Computed values

Q: What does GGA-PBE give for a 2D form of ordered W0.5Mo0.5Te2 (uniaxial strain of +3% parallel to the shortest primitive vector)?
A: The uniaxial stress (tension positive) is 2.142 N/m.

Task: estimate the GGA-PBE result for a 2D form of SnCuO2 (+2.4% in-plane uniaxial strain perpendicular to the shortest lattice vector, other dimensions fixed).
Answer: uniaxial stress (tension positive) 1.531 N/m